Computed values

- one NO molecule on free-standing monolayer h-BN with a six-atom hole (one ring) whose 6 rim atoms each carry one H: HSE06-D3(BJ) on r²SCAN+rVV10 geometries (remark: r2SCAN+rVV10 missed its lab check on the few such cases measured; the molecule can also react with the sheet; partly strain, at r2SCAN+rVV10's lattice constant) relative energy of the membrane-crossing TS (free gas + sheet = 0) 1.33 eV, E_a for membrane permeation (from the physisorbed state) 1.42 eV